Simulation summary

Zr2Pd2InP (I-42d), +2.25% biaxial strain in the (100) plane by WC => median of the optical transition energies 2.271 eV
cubic sodium hexafluoroscandate (Fm3̄m) by HSE06+BSE => median of the optical transition energies 9.422 eV
monoclinic Ba₂SbAsO₆ (Cm) by GGA-PBEsol => median of the optical transition energies 4.361 eV, harmonic average of the effective mass of holes over crystal directions 0.911 m0
CaTi2O5 (P-1) by GGA-PBEsol => median of the optical transition energies 6.217 eV
PbGe3Te4 (R3m), at 2 GPa by GGA-PBEsol => median of the optical transition energies 1.556 eV
Zn2CuGaSe4 (Fmm2) by HSE => median of the optical transition energies 6.346 eV
α-tellurium dioxide (P4₁2₁2), (001) in-plane biaxial strain of +3% by GGA-PBEsol => median of the optical transition energies 5.424 eV, elastic strain energy 6.017 meV atom⁻¹, ⟨σ_∥⟩ (tension positive) 2.324 GPa
orthorhombic In₄AlP₄Sb (Imm2), (001) in-plane biaxial strain of -3% by GGA-PBEsol => median of the optical transition energies 3.867 eV, elastic strain energy 13.47 meV atom⁻¹, ⟨σ_∥⟩ (tension positive) -2.855 GPa
2H-YCuO2 (P63/mmc) by G0W0+BSE => median of the optical transition energies 5.934 eV
orthorhombic CN₆O (Pnma), at 1 GPa by rev-vdW-DF2 => median of the optical transition energies 6.104 eV
Rb2CdGeSe4 (I-4) by MS-B86bl => median of the optical transition energies 5.398 eV
monoclinic La₇YO₁₂ (Pm), at 3 GPa by r²SCAN => median of the optical transition energies 8.825 eV
tetragonal HfZr₃O₈ (I4̄2m), +1.5% equibiaxial strain in (100), other strain components zero by r²SCAN => median of the optical transition energies 8.657 eV, elastic strain energy 6.373 meV atom⁻¹, ⟨σ_∥⟩ (tension positive) 6.261 GPa
hexagonal tin(IV) sulfide (P6₃/mmc) by r2SCAN+D3(BJ) => median of the optical transition energies 5.067 eV
triclinic MgLiCuSiSTe₃ (P1) by GGA-PBEsol => median of the optical transition energies 4.248 eV
monoclinic K₂Al₂Se₃S (Pm) by r²SCAN => median of the optical transition energies 7.025 eV
orthorhombic Ni₂Se₃ (Cmcm) by r2SCAN+rVV10 => median of the optical transition energies 2.071 eV
HfZr2SiO8 (Pmmn) by GGA-PBEsol => median of the optical transition energies 8.598 eV, harmonic average of the effective mass of holes over crystal directions 2.223 m0
SnTiBr6 (Fm-3m) by GGA-PBEsol => median of the optical transition energies 2.628 eV
monoclinic Ga₅P₃As₂ (C2) by GGA-PBEsol => median of the optical transition energies 4.107 eV
orthorhombic cadmium titanium oxide (Pnma) by HSE => median of the optical transition energies 6.944 eV
rhombohedral Ca₂AuO₂I (R3̄m), +1.5% equibiaxial strain in (101̄0), other strain components zero by r²SCAN => median of the optical transition energies 6.947 eV, elastic strain energy 3.505 meV atom⁻¹, ⟨σ_∥⟩ (tension positive) 1.879 GPa
orthorhombic lithium aluminum selenide (Pmm2) by GGA-PBEsol => median of the optical transition energies 6.051 eV, energy relative to the I4̄2d ordering 21.53 meV atom⁻¹
rhombohedral La₂AlInO₆ (R3̄), keeping the La₂ScAlO₆ lattice by r²SCAN => median of the optical transition energies 9.183 eV